{"formula": "Ga2Al2As3Bi", "sg": "Cmm2", "xc": "r²SCANh", "calculated band-gap energy [eV]": 0.86}
{"formula": "tetragonal Rb2MnBr4 (rubidium manganese bromide)", "sg": "I4/mmm, no. 139", "xc": "HSE06", "remark": "not the ground state", "calculated band-gap energy [eV]": 3.63}